First-principles data

With MS2, we obtain for a neutral missing As atom (site 3 of 5) in ordered Ga$_{0.8}$Al$_{0.2}$As [No. 8] (30-atom cell) a computed widest gap in the density of states around E$_F$ of 0.663 eV and a computed HOMO-LUMO gap of 0.000 eV. Experimentally, Ga0.8Al0.2As (alloy, F-43m) has a band gap of 1.76 eV (film, low temperature, -400 mV bias, photocurrent onset).
With r2SCAN+D3(BJ), we obtain for a 2D form of copper aluminum telluride CuAlTe$_2$ [No. 6] (1 layer) a conduction band minimum below the vacuum level of 3.2 eV.
With r2SCAN, we obtain for the (001) surface of VPd [P4/nmm] (11.9 Å film) a work function Φ of 4.8 eV.
With OFR2, we obtain for Cl substituting for B (site 2 of 2) in beta-MoB2 [R-3m] (1 in 16) a density of states within about 0.4 eV of the Fermi energy of 0.290 states/eV per atom.
Calculations on Li$_4$Al$_2$Ga$_2$Te$_5$Se$_3$ [No. 1] with MS1 yield an average electron effective mass of 0.51 m₀.
Calculations on Ba4Au2AsP [P2/m] with DD-PBE0 yield a computed widest gap in the density of states around E$_F$ of 1.217 eV and a computed HOMO-LUMO gap of 1.217 eV.
Calculations on the (0 0 1) facet of silver telluride Ag$_3$Te$_2$ [No. 113] (10.2 Å film) with HSE06 yield a work function Φ of 5.4 eV.
With HISS, we obtain for a neutral Ti-on-Hf antisite in HfTiRh6 [P4/mmm] (32-atom cell) a density of states within about 0.4 eV of the Fermi energy of 0.523 states/eV per atom.
Calculations on neutral interstitial Li in cesium silver lead fluoride CsAgPbF$_6$ [No. 149] (27-atom cell) with HSE06 yield a maximum change in position of a host atom of 2.750 Å.
Calculations on a (1 0 0)-oriented In$_4$AlPAs$_4$ surface [No. 119] (4.2 Å film) with HISS yield a computed electronic band gap of 2.5 eV.
Calculations on a neutral missing vanadium atom in silver gold vanadium sulfide Ag$_2$AuVS$_4$ [No. 121] (32-atom cell) with PBEsol+DMFT yield a largest lasting magnetic moment of any d shell in the paramagnetic regime of 0.092 μB and a maximum instantaneous local moment of a d shell of 1.770 μB.
With r2SCAN, we obtain for the strontium nickel gold antimonide Sr$_2$Ni$_3$AuSb$_4$ [No. 21] a density of states within about 0.4 eV of the Fermi energy of 0.484 states/eV per atom.
Calculations on the Sc-Hf-Ir-Cu compound ScHfIrCu [No. 216] with HSE06 yield a computed electronic band gap of 0.0 eV.
With r2SCAN, we obtain for the (1 1 0) facet of calcium iridium boride CaIrB [No. 12] (10.9 Å film) a work function Φ of 3.7 eV.
Calculations on the neutral vanadium self-interstitial in calcium vanadium nitride Ca$_2$VN$_3$ [No. 36] (36-atom cell, from the pure elements) with r2SCAN yield an E$_{form}$ of 3.2 eV.
With HSE06, we obtain for substitutional Te on the S site (next to 1 In, 1 Mg and 2 Sc) in magnesium scandium indium sulfide MgScInS$_4$ [No. 74] (1 in 16) (remark: doubtful: it includes the strain energy of another functional's geometry) a ΔE$_{sub}$ of 1.4 eV.